First-principles data

Formula, Space group, Case, Functional, Remark, ΔE_sub [eV]
In5GaN4As2, P1, "Sn substituting for As (next to 1 Ga and 3 In), 1 in 4", DFT-PBEsol, -, 1.40
AlLa, Cmcm, "gallium on the aluminum site (10-fold site), 1-in-16 replacement", DFT-PBEsol, -, -0.46
PtSn2VSe8, P2/m, "bismuth on the selenium site (next to 1 Pt and 2 Sn), 1-in-16 replacement", MACE-MPA-0 (machine-learned potential), doubtful: it includes the strain energy of another functional's geometry, 0.72
Sn8IrCa2, P4/mmm, "yttrium on the calcium site, 1-in-8 replacement", DFT-HSE06, -, -0.34